Calculated properties

- grain boundary diffusion of Cr along the Σ5 (310)[001] symmetric tilt grain boundary in fcc Au: r2SCAN (remark: this method missed its lab check; may depend on the cell's width) migration barrier of the pair of substitutional Cr and a vacancy on Au sites (along [001]) 0.64 eV